First-principles data

Compound, System, Functional, Remark, "lg(k_des/s⁻¹) for gaseous product desorption, T = 250 °C", log10 of the fraction of impinging molecules that react at 250 °C
a-SiO2 (4.1 OH/nm²), "reaction C6H4N3* + H2 → benzotriazole + H* at a full inhibitor layer of benzotriazole (bound by benzotriazole + OH* → C6H4N3* + H2O; 2.1 per nm²), 1.45 nm² periodic slab, gas held at 10 Pa", transition-state theory on r2SCAN+rVV10, this method missed its lab check on layers' densities and losses; one patch of a glass that a learned potential made; the slab has a lower form, 9.8, -17.7